First-principles data

orthorhombic Hf0.5Zr0.5O2 between TiN(111) electrodes with 5.6 more O per nm², added O atom (bonded to 6 Ti at 2.22 to 2.25 Å; 3.5 Å into the electrode from the electrode's outer plane that the polarization points towards) at O on N's site (3.5 Å into the electrode from the electrode's outer plane that the polarization points towards) in a stack by LAK ΔSCF on r2SCAN geometries (remark: atoms' shifts narrowly missed their lab check; one small model of the interface; the oxide has a head-to-head domain wall; the shift's zero is unsure by a few tenths of an eV; includes this model's interface dipole) → O 1s core-level shift from the average 3–5.5 Å-from-metal line of undefected orthorhombic Hf0.5Zr0.5O2 -0.49 eV
dimerized Si(100) (2×1) fully covered by OH/H pairs, one per dimer, with the OH groups in line along one side of the row, O atom (in CH2O; bonded to C, and to Si of the surface) of reacted HCHO (inserted into a surface Si-Si bond), adsorption density 0.85 nm⁻² by r2SCAN ΔSCF on r2SCAN+rVV10 geometries (remark: not checked against measurements; the surface is metastable, as it has a lower form; other products may be lower) → O 1s binding energy shift relative to O bonded to C in gas-phase HCHO -3.17 eV, initial-state contribution to the oxygen 1s chemical shift from oxygen bonded to carbon in HCHO vapour -0.17 eV, final-state term of ΔBE(O 1s) vs. gas-phase HCHO (reference O bonded to C) -3.00 eV
hafnium zirconate (#7), La–Ga complex (La_Hf–Ga_Hf), polar orthorhombic phase, Hf and Zr in alternate (001) planes, charge -2, atom: O with 1 Ga at 1.91 Å, 1 Zr at 2.04 Å and 1 La at 2.30 Å, 1.9 Å from the defect by PBEsol ΔSCF on r2SCAN geometries (remark: such values missed their lab check) → O 1s binding energy shift with respect to the corresponding site in the pristine bulk -0.46 eV, ΔEB(O 1s) relative to the perfect-crystal O site average -0.69 eV
amorphous In-Ga-Zn oxide (In:Ga:Zn = 2:1:3), O atom (of a hydroxyl; neighbours Zn at 1.94 Å (which has 5 O), Zn at 1.97 Å (5 O); H at 0.966 Å; 0.97 Å from the defect) at interstitial H (charge -1; as a hydroxyl; nearest metals Zn at 2.3 Å, Zn at 2.4 Å, Ga at 2.7 Å, Zn at 2.9 Å and Ga at 3.0 Å) by LAK ΔSCF on r2SCAN geometries (remark: a learned potential made the glass; it may ionize in a larger cell; metals trap two of the electrons, and in HSE06 such forms are almost never as stable as charge +1; without the cell's charged background, about 0.2 eV higher per unit of positive charge) → O 1s core-level shift (CLS) from the mean O binding energy in the pristine film 0.73 eV